First-principles data

gaseous Ag(CO), name: carbonylsilver
functional: ωB97X-D3(BJ)
stockholder (Hirshfeld) charge on Ag: 0.02 e
sum of Hirshfeld atomic charges over the CO ligand: -0.02 e
Hirshfeld ρs(Ag): 0.89
Hirshfeld fragment spin population ρ_spin of the carbonyl ligand: 0.11

gaseous AgCl(C2H4)⁺, doublet, cation of: chloro(ethylene)silver
functional: ωB97X-D3(BJ)
stockholder (Hirshfeld) charge on Ag: 0.52 e
stockholder (Hirshfeld) charge on Cl: 0.22 e
net charge on the bound ethylene molecule from Hirshfeld population analysis: 0.26 e
Hirshfeld ρs(Ag): 0.07
Hirshfeld ρs(Cl): 0.93
Hirshfeld spin population on the ethylene ligand: 0.00